Σ89 (850)[001] symmetric tilt grain boundary in fcc Rh
functional: DFT (r2SCAN)
shortest Rh-Rh distance: 2.37 Å